trigonal Li2SnF6 (P-31m), uniaxially strained by +0.5% along [11-20] | PW91 | mean electron mass 0.83 m_e
orthorhombic BiOBr (Pnma) | PBEsol+D3 | hole mass (harmonic mean over directions) 1.047 m_e
triclinic SrCo3O4 (P1) | PBE+U | lattice constant a 5.801 Å | lattice constant b 5.803 Å | lattice constant c 5.826 Å
Mo6TlTe8 (R-3) | PET-OMat-S (machine-learned potential) (remark: without LO-TO splitting) | top optical phonon 267 cm-1
rhombohedral ZnAuAlO4 (R3m), at p = 4 GPa | LDA | volume 10.8 Å³/atom
fluorite-type CoSi2 (Fm-3m), -1.5% uniaxial strain along [110] | LDA | density 5.235 g/cm³ | mean distance to the nearest neighbour 2.277 Å | shortest distance from Co to its first shell of neighbours 2.277 Å | longest distance from Co to its first shell of neighbours 2.285 Å | mean transverse strain 0.537 %; vs measured: unstrained CoSi2 (cubic, Fm-3m): density = 4.94 g/cm³ (theoretical density)
tetragonal ZrTiN2 (P4/mmm), (100) plane strained biaxially by +2.25% | r²SCAN | volume 11.3 Å³/atom
spinel Lu2CdSe4, (110) plane strained biaxially by +1% | PET-OMat-S (machine-learned potential) | volume 28.5 Å³/atom
cubic Rb4Ca3CdCl12 (Im-3m), uniaxially strained by +1.5% along [001] | LDA | volume 28.2 Å³/atom
orthorhombic Mn2PtPd (Pmmm) | PBEsol (remark: not the ground state) | volume 14.5 Å³/atom
monoclinic SiMo4Ge7 (Pm), (001) plane strained biaxially by -0.5% | PET-OMAD-S (machine-learned potential) | energy relative to the unstrained cell 0.847 meV/atom | mean in-plane stress, positive in tension -1.794 GPa
tetragonal CaSnO2S (P4/mmm), lattice fixed to that of CaTiO2S | PBEsol | calculated smallest direct gap 1.087 eV
tetragonal KMn4Sn2 (I4/mcm) | PBE | energy of formation 0.21 eV/atom
rhombohedral CdHgZn3S5 (R3m), -2.25% (11-20) biaxial strain, out-of-plane dimension fixed | SevenNet-0 (machine-learned potential) | energy relative to the unstrained cell 10.49 meV/atom | mean in-plane stress, positive in tension -3.441 GPa
ZnSiN2 (R3m) | SevenNet-0 (machine-learned potential) | energy of formation -0.54 eV/atom
VHfCN (R3m) | PBEsol | energy of formation -1.15 eV/atom
trigonal Zn6SeS2Te3 (P31m), (0001) plane strained biaxially by -1.6% | PBEsol (remark: without LO-TO splitting) | top optical phonon 307 cm-1
MoS2, sheet, +1% biaxial strain in its plane | PBEsol | electron affinity 4.34 eV
monoclinic AlBAs2 (C2/m) | rev-vdW-DF2 | mean distance from the As site to its first shell of neighbours 2.118 Å
wurtzite MgTe (P6_3mc), (10-10) plane strained biaxially by -3% | HSE06@PBE | calculated band gap 3.14 eV; vs measured: unstrained MgTe (β, wurtzite, P63mc): band gap = 3.49 eV (direct)
tetragonal La2FeAlO6 (P4/mmm) | PBE (remark: doubtful) | spin polarisation near the Fermi level -80.14 % | largest spin moment on one atom 1.149 μB
Gd3CoPd2Ga3 (P-6) | PBE+U | energy of formation -0.69 eV/atom
trigonal Ca3P2 (P-3m1), uniaxially strained by -1% along [11-20] | PBE0 | calculated smallest direct gap 3.213 eV
orthorhombic FeMn2O4 (Imm2) | r²SCAN | net moment 0.14 μB/atom; vs measured: FeMn2O4 (spinel): saturation moment per atom = 0.221 μB